Sc2InGaO6 in R3 by PBEsol (remark: doubtful) => orientationally averaged effective hole mass (harmonic average) 2.226 m₀
SnNi2Zr in P63/mmc by r2SCAN => theoretical density 8.566 g cm⁻³, mean NN distance 2.613 Å, a-axis length 4.248 Å, lattice parameter c 8.119 Å, average distance from the Sn site to its 6 nearest neighbors 2.562 Å [lab value: SnNi2Zr (MnCu2Al type (Heusler), Fm-3m): density 8.82 g/cm³ (X-ray density, X-ray powder diffraction)]
AlIn3As2Sb2 in P-4m2, +3.6% [100] uniaxial strain by HSE06 => calculated E_g (direct) 0.385 eV
WSiC2 in P63mc by r2SCAN => ΔH_f 0.27 eV/atom
Hf2S3Te in P3m1 by rVV10 => ΔH_f -1.45 eV/atom
CdSnSe2 in P3m1 by GW (G₀W₀@HSE06) => calculated E_gap 0.98 eV
Ti2HfTe6 in P-31m, ε_biax = -1.2% in the (0001) plane by rev-vdW-DF2 => E_strain 2.347 meV per atom, mean in-plane stress σ_∥ (positive = tensile) -1.060 GPa
BaSn in Cmcm by mBEEF => mean Fermi velocity ⟨v_F⟩ 3.515 10⁵ m/s, relative total energy (P63/mmc phase taken as zero) -216.4 meV per atom
Pt6FeCr in P4/mmm by r2SCAN => net spin moment 1.06 μ_B/atom
SrVMnP2 in I-4m2 by rVV10 (remark: doubtful) => ΔH_f -0.79 eV/atom
MgZnPt6 in Fm-3m, -0.8% biaxial strain in the (111) plane by HISS => DOS within ~0.2 eV of E_F 0.612 states/eV per atom, E_strain 2.582 meV per atom, mean in-plane stress σ_∥ (positive = tensile) -3.661 GPa
Tl2NaLaF6 in I4/m by LDA (remark: doubtful: it includes the strain energy of another functional's geometry) => ΔH_f -2.92 eV/atom
Hf2CuZnO6 in R3 by r2SCAN => ΔH_f -2.67 eV/atom
CdNa2Br4 in Cmmm by PBEsol (remark: doubtful) => orientationally averaged effective hole mass (harmonic average) 1.868 m₀
GeSb2Se2Te2 in R-3m by TPSS => DOS within ~0.2 eV of E_F 0.469 states/eV per atom
Pd4B in R-3m by r2SCAN => cell volume per atom 13.8 Å^3/atom
NiCu4Ru in Amm2 by SevenNet-l3i5 (machine-learned potential) => cell volume per atom 12.2 Å^3/atom
AlInCu2O4 in P2/m, at p = 3 GPa by HSE06 => calculated E_g (direct) 2.750 eV
Al6Sn4TiHf in I-42m by PET-MAD-S 1.6 (machine-learned potential) => frequency of the lowest Γ-point optical mode (negative values denote imaginary frequencies) 84.43 cm-1
AgPt4La in F-43m by OFR2 => DOS within ~0.2 eV of E_F 0.716 states/eV per atom
Pt3Pd4Sn in C2/m by PET-OMat-S (machine-learned potential) => cell volume per atom 15.9 Å^3/atom
FeAlCa6O2 in Fm-3m by r2SCAN => cell volume per atom 22.4 Å^3/atom
Co4Ti3 in I4/mmm by EAM (force field) => cell volume per atom 13.7 Å^3/atom
CoPt3GeSi3 in Pm by MACE-MPA-0 (machine-learned potential) => G_H 67.14 GPa, E_VRH 178.8 GPa, VRH Poisson's ratio 0.331, polycrystalline longitudinal sound velocity 4.864 km s⁻¹, polycrystalline shear wave velocity 2.443 km s⁻¹, Debye temperature Θ_D from the average sound velocity 332.4 K
K2CsAsO4 in I-42m, -0.5% [110] uniaxial strain by PBEsol => E_strain 0.026 meV per atom, applied uniaxial stress (σ > 0 for tension) -0.068 GPa
Pt4NbSe8Te2 in P3m1, ε_biax = +2.4% in the (0001) plane by optB88-vdW => DOS within ~0.4 eV of E_F 0.368 states/eV per atom
γ-trisilicon tetranitride, -1.6% [110] uniaxial strain by HSE06 => theoretical density 4.115 g cm⁻³, mean NN distance 1.788 Å, shortest N–X distance (X in the first shell) 1.755 Å, distance from N to its farthest first-shell neighbor 1.878 Å, ⟨ε_⊥⟩ 0.259 % [lab value: unstrained Si3N4 (cubic spinel, Fd-3m): density 4 g/cm³ (X-ray density, X-ray diffraction)]
W3Si5C8 in P3m1 by vdW-DF2 => calculated E_gap 0.00 eV
AuLaO2 in Pnnm by PBEsol => cell volume per atom 16.6 Å^3/atom
PbRb2Cl4 in C2/m by N12 (remark: doubtful: it relaxed to a cell whose proportions differ from the given one's by over 8%) => cell volume per atom 34.2 Å^3/atom
PtGe3Ni2Si3 in Amm2, at p = 12 GPa by r2SCAN (remark: doubtful) => DOS within ~0.2 eV of E_F 0.357 states/eV per atom
CuPt2Zr in I4/mmm by EAM (force field) (remark: doubtful: it relaxed to a cell whose proportions differ from the given one's by over 8%) => cell volume per atom 15.8 Å^3/atom